Calculated properties

- Pb5Se2Te3 [R-3m], (11-20) surface, 6.7 Å film: GGA-PBEsol (remark: doubtful) work function φ 4.42 eV
- GeSH2 [Cm, monoclinic]: r²SCAN+rVV10 a 5.958 Å, b lattice parameter 3.438 Å, c-axis length 7.780 Å
- Nb3AgHg [Fmm2, orthorhombic]: HSE calculated bandgap 0.00 eV
- ZrAgAl [I4mm, tetragonal], (110) face, slab thickness = 10.7 Å: HSE density of states within about 0.2 eV of the Fermi energy 0.479 states/eV per atom
- VPt4Pd2 [C2/m, monoclinic]: SevenNet-0 (machine-learned potential) frequency of the lowest Γ-point optical mode (negative values denote imaginary frequencies) 61.61 cm^-1
- Si3CSn2 [Cm, monoclinic], (010) face, slab thickness = 7.7 Å: r²SCAN+SOC work function φ 4.73 eV
- BaAl2Si2 [I4/mmm, tetragonal], (101) face, slab thickness = 16.0 Å: r²SCAN (remark: doubtful: it includes the strain energy of another functional's geometry) surface energy γ 0.72 J/m²
- CeO2, (111)-oriented slab, approximately 9 Å thick, with S on the outermost O sites: MS0 IP 7.85 eV